Simulation summary

gaseous W(CO)4(NH3), name: amminetetracarbonyltungsten; binary-encounter-Bethe (BEB) theory on Hartree-Fock orbitals with an ωB97M-V threshold (remark: not checked against measurements; Hartree-Fock's electronic state may differ from DFT's); maximum total electron ionization cross section σ_max 19.5 Å²; electron impact energy at maximum σ_ion 83 eV
gaseous MeNO2, name: nitromethane; binary-encounter-Bethe (BEB) theory on Hartree-Fock orbitals with an ωB97M-V threshold; maximum total electron ionization cross section σ_max 6.57 Å²
gaseous BCl(PH3), name: chloro(phosphine)boron; binary-encounter-Bethe (BEB) theory on Hartree-Fock orbitals with an ωB97M-V threshold (remark: not checked against measurements; a ground state's spin is unsure); maximum total electron ionization cross section σ_max 10.1 Å²; electron impact energy at maximum σ_ion 63 eV
gaseous WH2F4, name: tetrafluorodihydridotungsten; binary-encounter-Bethe (BEB) theory on Hartree-Fock orbitals with an ωB97M-V threshold (remark: not checked against measurements; Hartree-Fock's electronic state may differ from DFT's); maximum total electron ionization cross section σ_max 8.00 Å²; electron impact energy at maximum σ_ion 114 eV
gaseous TiEtCl2, name: dichloro(ethyl)titanium; binary-encounter-Bethe (BEB) theory on Hartree-Fock orbitals with an ωB97M-V threshold (remark: not checked against measurements; Hartree-Fock's electronic state may differ from DFT's); maximum total electron ionization cross section σ_max 14.8 Å²; electron impact energy at maximum σ_ion 73 eV
gaseous ZnH(hmds), name: (bis(trimethylsilyl)amido)hydridozinc; binary-encounter-Bethe (BEB) theory on Hartree-Fock orbitals with an ωB97M-V threshold (remark: not checked against measurements); maximum total electron ionization cross section σ_max 28.2 Å²; electron impact energy at maximum σ_ion 74 eV
gaseous WOBr, name: bromooxotungsten; binary-encounter-Bethe (BEB) theory on Hartree-Fock orbitals with an ωB97M-V threshold (remark: not checked against measurements; Hartree-Fock's electronic state may differ from DFT's); maximum total electron ionization cross section σ_max 9.54 Å²; electron impact energy at maximum σ_ion 72 eV
gaseous BF(NH3), name: amminefluoroboron; binary-encounter-Bethe (BEB) theory on Hartree-Fock orbitals with an ωB97M-V threshold (remark: not checked against measurements); maximum total electron ionization cross section σ_max 5.92 Å²; electron impact energy at maximum σ_ion 82 eV
gaseous Sn(SiH3)3, name: tris(silyl)tin; binary-encounter-Bethe (BEB) theory on Hartree-Fock orbitals with an ωB97M-V threshold (remark: not checked against measurements); maximum total electron ionization cross section σ_max 17.8 Å²; electron impact energy at maximum σ_ion 56 eV
gaseous MoF4(NH2), name: amidotetrafluoromolybdenum; binary-encounter-Bethe (BEB) theory on Hartree-Fock orbitals with an ωB97M-V threshold (remark: not checked against measurements; Hartree-Fock's electronic state may differ from DFT's); maximum total electron ionization cross section σ_max 9.40 Å²; electron impact energy at maximum σ_ion 114 eV
gaseous Si(NHtBu)2, name: bis(tert-butylamido)silicon; binary-encounter-Bethe (BEB) theory on Hartree-Fock orbitals with an ωB97M-V threshold (remark: not checked against measurements); maximum total electron ionization cross section σ_max 28.7 Å²; electron impact energy at maximum σ_ion 74 eV
gaseous SnI2, name: tin diiodide; binary-encounter-Bethe (BEB) theory on Hartree-Fock orbitals with an ωB97M-V threshold (remark: not checked against measurements); maximum total electron ionization cross section σ_max 15.1 Å²; electron impact energy at maximum σ_ion 50 eV
gaseous HNEt2, name: diethylamine; binary-encounter-Bethe (BEB) theory on Hartree-Fock orbitals with an ωB97M-V threshold; maximum total electron ionization cross section σ_max 13.4 Å²
gaseous TaO(OH)2, name: dihydroxooxotantalum; binary-encounter-Bethe (BEB) theory on Hartree-Fock orbitals with an ωB97M-V threshold (remark: not checked against measurements; Hartree-Fock's electronic state may differ from DFT's); maximum total electron ionization cross section σ_max 8.91 Å²; electron impact energy at maximum σ_ion 90 eV
gaseous AlCl2(NSi2H6), name: dichloro(disilylamido)aluminium; binary-encounter-Bethe (BEB) theory on Hartree-Fock orbitals with an ωB97M-V threshold (remark: not checked against measurements); maximum total electron ionization cross section σ_max 17.9 Å²; electron impact energy at maximum σ_ion 68 eV
gaseous As4, name: tetraarsenic; binary-encounter-Bethe (BEB) theory on Hartree-Fock orbitals with an ωB97M-V threshold (remark: not checked against measurements); maximum total electron ionization cross section σ_max 16.9 Å²; electron impact energy at maximum σ_ion 50 eV
gaseous GeOF, name: fluorooxogermanium; binary-encounter-Bethe (BEB) theory on Hartree-Fock orbitals with an ωB97M-V threshold (remark: its ionization threshold is unsure); maximum total electron ionization cross section σ_max 4.86 Å²
gaseous AlMe2(OH), name: hydroxodimethylaluminium; binary-encounter-Bethe (BEB) theory on Hartree-Fock orbitals with an ωB97M-V threshold (remark: not checked against measurements); maximum total electron ionization cross section σ_max 10.5 Å²; electron impact energy at maximum σ_ion 74 eV
gaseous TiCl3(OiPr), name: trichloro(isopropoxo)titanium; binary-encounter-Bethe (BEB) theory on Hartree-Fock orbitals with an ωB97M-V threshold (remark: not checked against measurements; Hartree-Fock's electronic state may differ from DFT's); maximum total electron ionization cross section σ_max 20.4 Å²; electron impact energy at maximum σ_ion 78 eV
gaseous CrBr4, name: chromium tetrabromide; binary-encounter-Bethe (BEB) theory on Hartree-Fock orbitals with an ωB97M-V threshold (remark: not checked against measurements; its ionization threshold is unsure; Hartree-Fock's electronic state may differ from DFT's); maximum total electron ionization cross section σ_max 17.7 Å²; electron impact energy at maximum σ_ion 66 eV
gaseous CdI, name: cadmium monoiodide; binary-encounter-Bethe (BEB) theory on Hartree-Fock orbitals with an ωB97M-V threshold (remark: not checked against measurements); maximum total electron ionization cross section σ_max 10.0 Å²; electron impact energy at maximum σ_ion 56 eV
gaseous CBrI, name: bromoiodomethylene; binary-encounter-Bethe (BEB) theory on Hartree-Fock orbitals with an ωB97M-V threshold (remark: not checked against measurements); maximum total electron ionization cross section σ_max 10.8 Å²; electron impact energy at maximum σ_ion 60 eV
gaseous Ir(acac), name: (acetylacetonato)iridium; binary-encounter-Bethe (BEB) theory on Hartree-Fock orbitals with an ωB97M-V threshold (remark: not checked against measurements; Hartree-Fock's electronic state may differ from DFT's); maximum total electron ionization cross section σ_max 21.4 Å²; electron impact energy at maximum σ_ion 77 eV
gaseous ZrCl3(StBu), name: (tert-butanethiolato)trichlorozirconium; binary-encounter-Bethe (BEB) theory on Hartree-Fock orbitals with an ωB97M-V threshold (remark: not checked against measurements; Hartree-Fock's electronic state may differ from DFT's); maximum total electron ionization cross section σ_max 25.9 Å²; electron impact energy at maximum σ_ion 72 eV